DFT results

PrNi2B2C [I4/mmm]
functional: r2SCAN
incompressibility: 180 GPa

C4HBr2NO2 [P21/c]
functional: r2SCAN+rVV10
incompressibility: 16 GPa

MnNiP [P-62m]
functional: r2SCAN
incompressibility: 142 GPa

CaAgScF6 [P42nm]
functional: r2SCAN
incompressibility: 67 GPa